Computed values

the gas-phase oxidative addition Rh(C2H4)Cp + Cl2 → Rh(C2H4)CpCl2 was studied in PW6B95-D3(BJ) on a saddle from the learned potential OrbMol-v2 (remark: not checked against measurements; DFT didn't confirm this saddle), where its saddle-point electronic energy on the singlet PES relative to the reactant asymptote equals -144.7 kJ mol⁻¹.
Within PBE0-D3(BJ) on a saddle from the learned potential OrbMol-v2, the gas-phase oxidative addition Ni(CO)3 + HBr → NiHBr(CO)3 (remark: not checked against measurements; DFT didn't confirm this saddle) is found to have a relative electronic energy of the singlet TS for step 2 of 2 (separated reactants taken as zero) of 31.2 kJ mol⁻¹.
Within PBE0-D3(BJ) on a saddle from the learned potential OrbMol-v2, the homogeneous gas reaction in which Rh(CH3)3F3 and Al(CH3)3 swap ligands to yield Rh(CH3)4F2 and Al(CH3)2F (remark: not checked against measurements; DFT didn't confirm this saddle; a species has a lower, rearranged form) is found to have a transition-state electronic energy relative to the separated reactants (doublet path, step 1 of 2) of -214.9 kJ/mol and a transition-state electronic energy relative to the separated reactants (doublet path, step 2 of 2) of -309.3 kJ/mol.
the gas-phase ligand exchange Mo(CH2CHCH2)Cp(CO)2 + Al(CH3)3 → Mo(CH3)Cp(CO)2 + Al(CH2CHCH2)(CH3)2 was studied in ωB97M-V on a saddle from the learned potential OrbMol-v2 (remark: not checked against measurements; DFT didn't confirm this saddle), where its relative electronic energy of the singlet TS for step 1 of 2 (separated reactants taken as zero) equals 114.9 kJ mol⁻¹.